compound	system	theory	remark	Si 2p3/2 core-level binding energy relative to EF (calibrated against one experimental peak) [eV]	Si 2p3/2 chemical shift referenced to the substrate's own Si 2p3/2 line [eV]	initial-state Si 2p3/2 chemical shift referenced to the substrate signal [eV]	ΔBE_final(Si 2p3/2) vs. substrate peak [eV]
NiSi(010) (clean surface, Pnma indexing, b = shortest axis)	surface Si atom (bonded to 4 Ni, and to Si of the adsorbate; 0.1 Å above the adsorbate-free surface's top heavy atom) beside reacted SiH(NMe2)3 (split into C6H18N3Si (on Si) and H (on Ni)), surface coverage 0.89 nm⁻²	r²SCAN ΔSCF on r²SCAN+rVV10 geometries	its lab check passed, but had no case like this; the thin slab distorts; the surface is metastable, as it has a lower form; other products may be lower	99.19	-0.37	-0.36	-0.01